Calculated properties

The initial uptake of tetrakis(dimethylamido)hafnium after the inhibitor bis(dimethylamino)dimethylsilane (100 Pa; a full layer wherever it stays) on clean (110) surface of molybdenum in comparison with amorphous HfO₂ bearing 6.7 OH per square nanometer (p_precursor = 10 Pa) was studied in transition-state theory on rev-vdW-DF2//r2SCAN+rVV10 (no better than guessing on published processes) (remark: this method missed its lab check on sticking probabilities; first steps on ideal surfaces, not a film's selectivity; one patch of a glass that a learned potential made; the limits are for a further step that takes 1 s or no time; this approach missed its lab check on selectivity; uptake on HfO2 is rough; uptake on Mo(110) may be too high), where its lower estimate of log10 of the relative uptake rate, Mo(110) vs. HfO₂, at T = 150 °C equals -9.8, its lower estimate of log10 of the relative uptake rate, Mo(110) vs. HfO₂, at T = 250 °C equals -7.7, its lower estimate of log10 of the relative uptake rate, Mo(110) vs. HfO₂, at T = 350 °C equals -6.3, its upper estimate of log10 of the uptake rate on Mo(110) relative to HfO₂ at 150 °C equals -2.2, its upper estimate of log10 of the uptake rate on Mo(110) relative to HfO₂ at 250 °C equals -1.5 and its upper estimate of log10 of the uptake rate on Mo(110) relative to HfO₂ at 350 °C equals -1.0.